Simulation summary

Calculations on tetragonal SrHfO₃ ((001) biaxial strain, ε∥ = +3%, ε⊥ = 0) with HSE06+BSE yield a ground-state direct-exciton binding energy of 0.547 eV and a refractive index at λ = 589 nm from the Bethe–Salpeter equation of 2.128.